Task: estimate the BEEF-vdW, on RPBE's structures result for a (210)-oriented surface of CaPtSi (P2_13, #198) (slab: large).
Answer: adsorption energy ΔE_H calculated with the BEEF-vdW functional -0.28 eV